Computed values

PET-OMat-S (machine-learned potential) run on Cu₂MgSiSe₂Te₂ (#5) finished: volume = 25.3 Å³ per atom
EV93 run on ZnTe (#181), ε_[11̄00] = -1.6%, uniaxial finished: calculated smallest direct gap = 1.010 eV [experiment: unstrained ZnTe (zinc blende, F-43m): band gap = 2.25 eV]
MS-B86bl run on TaW2N3 (R32) finished: volume = 10.4 Å³ per atom
PBEsol run on MgPd2Cu (P4/mmm) finished: lowest optical phonon at the zone centre (negative if imaginary) = 128.6 cm⁻¹, resistivity from phonons at 300 K (in the basal plane) = 3.760 μΩ cm, resistivity from phonons at 300 K (along c) = 5.374 μΩ cm, electron-phonon coupling constant λ = 0.104, electrons' mean free path at 300 K = 40.40 nm
r2SCAN run on Zr₂MgAl (#47), lattice fixed to that of Zr₂ZnAl finished: mean distance to the nearest neighbour = 2.937 Å, mean distance from the Mg site to its 12 nearest neighbours = 3.007 Å
PBEsol run on Li₂B (#166), lattice fixed to that of Mg₂B finished: resistivity at 300 K = 13.0 μΩ cm
HSE06 run on HgZn3SeTe3 (R3m) finished: formation energy = -0.55 eV per atom
GW (G0W0@PBEsol) run on KLiO (Cmce), +0.75% shear strain between [100] and [010] finished: calculated band gap = 4.60 eV
r2SCAN run on CdBe3Te4 (Pmm2) finished: mean electron effective mass = 0.46 electron masses
PBEsol run on NaLa₂NbO₆ (#146) finished: static dielectric constant = 20.7
PBEsol run on Cs₂NaInI₄ (#10), (001)-plane biaxial strain: +2% finished: energy relative to the unstrained cell = 1.451 meV/atom, mean in-plane stress, positive in tension = 0.254 GPa
WC run on K₂ThSnSe₄ (#10) finished: hole mass (harmonic mean over directions) = 0.567 m_e
PBEsol run on Au8OF6 (R-3) finished: lowest optical phonon at the zone centre (negative if imaginary) = -116.0 cm⁻¹
GLLB-SC run on V2O5 (P-1) finished: calculated band gap = 3.46 eV [experiment: V2O5 (Pmmn): band gap = 2.23 eV]
PET-OMAD-S+D3(BJ) (machine-learned potential) run on ordered Cd₀.₆Hg₀.₄Se (#160), lattice fixed to that of Cd₃Hg₂S₅ (remark: without LO-TO splitting) finished: highest zone-center phonon frequency = 242 cm⁻¹
HSE06 run on Na₂ZnGeSeS₃ (#8), lattice fixed to that of Na₂ZnSnSeS₃ finished: calculated band gap = 2.04 eV